Computed values

| Compound | Symmetry | Case | Method | Remark | Result |
|---|---|---|---|---|---|
| CoCuS4Sn | Imma | holes | r2SCAN + SOC | The undoped crystal's own electrons and holes change the coefficient by 10 μV/K or more up to 10¹⁹ per cm³ at 600 K and up to 10²⁰ at 900 K, and the second set's often at heavier doping and lower temperature too. Those values, of which some even have their sign reversed, hang on the gap, and on giving electrons and holes the same relaxation time. r2SCAN usually makes a gap too narrow | thermoelectric power (TEP) at 300 K with doping of 1e+18 per cubic centimetre 642 μV K⁻¹; thermoelectric power (TEP) at 300 K with doping of 1e+19 per cubic centimetre 444 μV K⁻¹; thermoelectric power (TEP) at 300 K with doping of 1e+20 per cubic centimetre 253 μV K⁻¹; thermoelectric power (TEP) at 300 K with doping of 1e+21 per cubic centimetre 107 μV K⁻¹ |
| Nb2S9 | P-1 | electrons | HSE06 + SOC | - | thermoelectric power (TEP) at 300 K with doping of 1e+18 per cubic centimetre -657 μV K⁻¹; thermoelectric power (TEP) at 300 K with doping of 1e+19 per cubic centimetre -459 μV K⁻¹; thermoelectric power (TEP) at 300 K with doping of 1e+20 per cubic centimetre -265 μV K⁻¹; thermoelectric power (TEP) at 300 K with doping of 1e+21 per cubic centimetre -91 μV K⁻¹ |
| PdSiTi | Pnma | holes | r2SCAN + SOC | The undoped crystal's own electrons and holes change the coefficient by 10 μV/K or more up to 10²¹ per cm³ at 300 K, up to 10²¹ at 600 K and up to 10²¹ at 900 K, and the second set's often at heavier doping and lower temperature too. Those values hang on the overlap, and on giving electrons and holes the same relaxation time. HSE06 gives these bands no gap | thermoelectric power (TEP) at 300 K with doping of 1e+18 per cubic centimetre 36 μV K⁻¹; thermoelectric power (TEP) at 300 K with doping of 1e+19 per cubic centimetre 37 μV K⁻¹; thermoelectric power (TEP) at 300 K with doping of 1e+20 per cubic centimetre 47 μV K⁻¹; thermoelectric power (TEP) at 300 K with doping of 1e+21 per cubic centimetre 56 μV K⁻¹ |
| CrLa2O6 | C2/c | negative charge carriers (e⁻) | r2SCAN + SOC | The electrons are so heavy that they may hop rather than move in bands, which the calculation assumes | thermoelectric power (TEP) at 300 K with doping of 1e+18 per cubic centimetre -807 μV K⁻¹; thermoelectric power (TEP) at 300 K with doping of 1e+19 per cubic centimetre -609 μV K⁻¹; thermoelectric power (TEP) at 300 K with doping of 1e+20 per cubic centimetre -411 μV K⁻¹; thermoelectric power (TEP) at 300 K with doping of 1e+21 per cubic centimetre -220 μV K⁻¹ |
| PbFCl-type CaHCl | P4/nmm | holes | r2SCAN + SOC | The holes are so heavy that they may hop rather than move in bands, which the calculation assumes | thermoelectric power (TEP) at 300 K with doping of 1e+18 per cubic centimetre 743 μV K⁻¹; thermoelectric power (TEP) at 300 K with doping of 1e+19 per cubic centimetre 545 μV K⁻¹; thermoelectric power (TEP) at 300 K with doping of 1e+20 per cubic centimetre 346 μV K⁻¹; thermoelectric power (TEP) at 300 K with doping of 1e+21 per cubic centimetre 142 μV K⁻¹ |
| Bi3FO4 | P2/c | holes | HSE06 + SOC | - | thermoelectric power (TEP) at 300 K with doping of 1e+18 per cubic centimetre 602 μV K⁻¹; thermoelectric power (TEP) at 300 K with doping of 1e+19 per cubic centimetre 404 μV K⁻¹; thermoelectric power (TEP) at 300 K with doping of 1e+20 per cubic centimetre 212 μV K⁻¹; thermoelectric power (TEP) at 300 K with doping of 1e+21 per cubic centimetre 55 μV K⁻¹ |
| Ag2CdGeSe2Te2 | C2 | holes | HSE06 + SOC | - | thermoelectric power (TEP) at 300 K with doping of 1e+18 per cubic centimetre 423 μV K⁻¹; thermoelectric power (TEP) at 300 K with doping of 1e+19 per cubic centimetre 241 μV K⁻¹; thermoelectric power (TEP) at 300 K with doping of 1e+20 per cubic centimetre 115 μV K⁻¹; thermoelectric power (TEP) at 300 K with doping of 1e+21 per cubic centimetre 54 μV K⁻¹ |
| BaBi2OSr3 | I4mm | negative charge carriers (e⁻) | r2SCAN + SOC | The undoped crystal's own electrons and holes change the coefficient by 10 μV/K or more up to 10¹⁸ per cm³ at 900 K, and the second set's often at heavier doping and lower temperature too. Those values hang on the gap, and on giving electrons and holes the same relaxation time. r2SCAN usually makes a gap too narrow. HSE06 gives these bands a gap of 0.68 eV | thermoelectric power (TEP) at 300 K with doping of 1e+18 per cubic centimetre -321 μV K⁻¹; thermoelectric power (TEP) at 300 K with doping of 1e+19 per cubic centimetre -144 μV K⁻¹; thermoelectric power (TEP) at 300 K with doping of 1e+20 per cubic centimetre -45 μV K⁻¹ |
| YCu2ScO2Se2 | P4mm | holes | r2SCAN + SOC | The undoped crystal's own electrons and holes change the coefficient by 10 μV/K or more up to 10¹⁸ per cm³ at 900 K, and the second set's often at heavier doping and lower temperature too. Those values hang on the gap, and on giving electrons and holes the same relaxation time. r2SCAN usually makes a gap too narrow. HSE06 gives these bands a gap of 2.10 eV | thermoelectric power (TEP) at 300 K with doping of 1e+18 per cubic centimetre 588 μV K⁻¹; thermoelectric power (TEP) at 300 K with doping of 1e+19 per cubic centimetre 395 μV K⁻¹; thermoelectric power (TEP) at 300 K with doping of 1e+20 per cubic centimetre 224 μV K⁻¹; thermoelectric power (TEP) at 300 K with doping of 1e+21 per cubic centimetre 94 μV K⁻¹ |
| O8P2SnSr | C2/c | holes | r2SCAN + SOC | - | thermoelectric power (TEP) at 300 K with doping of 1e+18 per cubic centimetre 621 μV K⁻¹; thermoelectric power (TEP) at 300 K with doping of 1e+19 per cubic centimetre 423 μV K⁻¹; thermoelectric power (TEP) at 300 K with doping of 1e+20 per cubic centimetre 233 μV K⁻¹; thermoelectric power (TEP) at 300 K with doping of 1e+21 per cubic centimetre 93 μV K⁻¹ |
| alpha-magnesium sulphate | - | holes | HSE06 + SOC | - | thermoelectric power (TEP) at 300 K with doping of 1e+18 per cubic centimetre 659 μV K⁻¹; thermoelectric power (TEP) at 300 K with doping of 1e+19 per cubic centimetre 462 μV K⁻¹; thermoelectric power (TEP) at 300 K with doping of 1e+20 per cubic centimetre 277 μV K⁻¹; thermoelectric power (TEP) at 300 K with doping of 1e+21 per cubic centimetre 129 μV K⁻¹ |
| CDy2N2O2 | P-3m1 | holes | HSE06 hybrid DFT | - | thermoelectric power (TEP) at 300 K with doping of 1e+18 per cubic centimetre 721 μV K⁻¹; thermoelectric power (TEP) at 300 K with doping of 1e+19 per cubic centimetre 522 μV K⁻¹; thermoelectric power (TEP) at 300 K with doping of 1e+20 per cubic centimetre 324 μV K⁻¹; thermoelectric power (TEP) at 300 K with doping of 1e+21 per cubic centimetre 130 μV K⁻¹ |
| GaO5SbSr | C2/c | holes | HSE06 + SOC | - | thermoelectric power (TEP) at 300 K with doping of 1e+18 per cubic centimetre 718 μV K⁻¹; thermoelectric power (TEP) at 300 K with doping of 1e+19 per cubic centimetre 520 μV K⁻¹; thermoelectric power (TEP) at 300 K with doping of 1e+20 per cubic centimetre 322 μV K⁻¹; thermoelectric power (TEP) at 300 K with doping of 1e+21 per cubic centimetre 130 μV K⁻¹ |
| HfLa2O6Sr | R3 | holes | HSE06 + SOC | - | thermoelectric power (TEP) at 300 K with doping of 1e+18 per cubic centimetre 739 μV K⁻¹; thermoelectric power (TEP) at 300 K with doping of 1e+19 per cubic centimetre 541 μV K⁻¹; thermoelectric power (TEP) at 300 K with doping of 1e+20 per cubic centimetre 344 μV K⁻¹; thermoelectric power (TEP) at 300 K with doping of 1e+21 per cubic centimetre 158 μV K⁻¹ |
| Be2GeP4Sn | I-4 | holes | HSE06 + SOC | - | thermoelectric power (TEP) at 300 K with doping of 1e+18 per cubic centimetre 442 μV K⁻¹; thermoelectric power (TEP) at 300 K with doping of 1e+19 per cubic centimetre 259 μV K⁻¹; thermoelectric power (TEP) at 300 K with doping of 1e+20 per cubic centimetre 115 μV K⁻¹; thermoelectric power (TEP) at 300 K with doping of 1e+21 per cubic centimetre 41 μV K⁻¹ |
| BiRhSe | P213 | holes | HSE06 + SOC | - | thermoelectric power (TEP) at 300 K with doping of 1e+18 per cubic centimetre 509 μV K⁻¹; thermoelectric power (TEP) at 300 K with doping of 1e+19 per cubic centimetre 313 μV K⁻¹; thermoelectric power (TEP) at 300 K with doping of 1e+20 per cubic centimetre 137 μV K⁻¹; thermoelectric power (TEP) at 300 K with doping of 1e+21 per cubic centimetre 48 μV K⁻¹ |
| stannite Ag2CdGeSe4 | - | holes | HSE06 + SOC | - | thermoelectric power (TEP) at 300 K with doping of 1e+18 per cubic centimetre 440 μV K⁻¹; thermoelectric power (TEP) at 300 K with doping of 1e+19 per cubic centimetre 264 μV K⁻¹; thermoelectric power (TEP) at 300 K with doping of 1e+20 per cubic centimetre 137 μV K⁻¹; thermoelectric power (TEP) at 300 K with doping of 1e+21 per cubic centimetre 70 μV K⁻¹ |
| Mg3Se2Te | Cc | negative charge carriers (e⁻) | r2SCAN + SOC | - | thermoelectric power (TEP) at 300 K with doping of 1e+18 per cubic centimetre -295 μV K⁻¹; thermoelectric power (TEP) at 300 K with doping of 1e+19 per cubic centimetre -122 μV K⁻¹; thermoelectric power (TEP) at 300 K with doping of 1e+20 per cubic centimetre -53 μV K⁻¹ |
| La3(TeO6)(BO3) | P63 | holes | HSE06 + SOC | The holes are so heavy that they may hop rather than move in bands, which the calculation assumes | thermoelectric power (TEP) at 300 K with doping of 1e+18 per cubic centimetre 781 μV K⁻¹; thermoelectric power (TEP) at 300 K with doping of 1e+19 per cubic centimetre 583 μV K⁻¹; thermoelectric power (TEP) at 300 K with doping of 1e+20 per cubic centimetre 384 μV K⁻¹; thermoelectric power (TEP) at 300 K with doping of 1e+21 per cubic centimetre 190 μV K⁻¹ |
| PtRb2Te2 | Immm | negative charge carriers (e⁻) | r2SCAN + SOC | The undoped crystal's own electrons and holes change the coefficient by 10 μV/K or more up to 10¹⁸ per cm³ at 900 K, and the second set's often at heavier doping and lower temperature too. Those values hang on the gap, and on giving electrons and holes the same relaxation time. r2SCAN usually makes a gap too narrow. HSE06 gives these bands a gap of 1.57 eV | thermoelectric power (TEP) at 300 K with doping of 1e+18 per cubic centimetre -583 μV K⁻¹; thermoelectric power (TEP) at 300 K with doping of 1e+19 per cubic centimetre -386 μV K⁻¹; thermoelectric power (TEP) at 300 K with doping of 1e+20 per cubic centimetre -194 μV K⁻¹; thermoelectric power (TEP) at 300 K with doping of 1e+21 per cubic centimetre -41 μV K⁻¹ |
| double perovskite strontium magnesium tungstate | I4/m | negative charge carriers (e⁻) | HSE06 + SOC | - | thermoelectric power (TEP) at 300 K with doping of 1e+18 per cubic centimetre -680 μV K⁻¹; thermoelectric power (TEP) at 300 K with doping of 1e+19 per cubic centimetre -482 μV K⁻¹; thermoelectric power (TEP) at 300 K with doping of 1e+20 per cubic centimetre -288 μV K⁻¹; thermoelectric power (TEP) at 300 K with doping of 1e+21 per cubic centimetre -119 μV K⁻¹ |
| thortveitite-type cadmium pyrovanadate | - | holes | r2SCAN + SOC | - | thermoelectric power (TEP) at 300 K with doping of 1e+18 per cubic centimetre 649 μV K⁻¹; thermoelectric power (TEP) at 300 K with doping of 1e+19 per cubic centimetre 451 μV K⁻¹; thermoelectric power (TEP) at 300 K with doping of 1e+20 per cubic centimetre 258 μV K⁻¹; thermoelectric power (TEP) at 300 K with doping of 1e+21 per cubic centimetre 111 μV K⁻¹ |
| strontium metaniobate (SrNb2O6) | Pbam | holes | r2SCAN + SOC | - | thermoelectric power (TEP) at 300 K with doping of 1e+18 per cubic centimetre 676 μV K⁻¹; thermoelectric power (TEP) at 300 K with doping of 1e+19 per cubic centimetre 479 μV K⁻¹; thermoelectric power (TEP) at 300 K with doping of 1e+20 per cubic centimetre 288 μV K⁻¹; thermoelectric power (TEP) at 300 K with doping of 1e+21 per cubic centimetre 119 μV K⁻¹ |
| CuS2Y | P212121 | negative charge carriers (e⁻) | r2SCAN + SOC | - | thermoelectric power (TEP) at 300 K with doping of 1e+18 per cubic centimetre -436 μV K⁻¹; thermoelectric power (TEP) at 300 K with doping of 1e+19 per cubic centimetre -244 μV K⁻¹; thermoelectric power (TEP) at 300 K with doping of 1e+20 per cubic centimetre -92 μV K⁻¹; thermoelectric power (TEP) at 300 K with doping of 1e+21 per cubic centimetre -53 μV K⁻¹ |